Calculated properties

- Li2Mn3O8Sb (C2/m): r²SCAN+U mean electron effective mass 1.20 electron masses
- ClCs5F4 (C2/m): r²SCAN+rVV10 mean electron effective mass 0.48 electron masses
- Li3Mg2NpO6 (C2/m): DFT-r2SCAN mean electron effective mass 9.00 electron masses
- NSeSn (P2_1/c): r²SCAN+rVV10 mean electron effective mass 0.22 electron masses
- AuLi3Se2 (Ibam): DFT-r2SCAN mean electron effective mass 0.46 electron masses
- Ba6Cl2EuF12 (P-6): DFT-r2SCAN mean electron effective mass 0.67 electron masses
- Cs3H9Mg2Sr (P-3m1): DFT-r2SCAN mean electron effective mass 0.39 electron masses
- Rb3Mn2SnCl9 (P-3m1): r²SCAN+U+rVV10 mean electron effective mass 0.88 electron masses
- CoCuF6Fe (P4_2nm): r²SCAN+U mean electron effective mass 7.10 electron masses
- La5Li5N12Si4 (P-4b2): DFT-r2SCAN mean electron effective mass 1.50 electron masses
- Bi2Cl9Rb3 (P321): r²SCAN+rVV10 mean electron effective mass 0.79 electron masses
- C19H16ClNO (P-1): r²SCAN+rVV10 mean electron effective mass 2.40 electron masses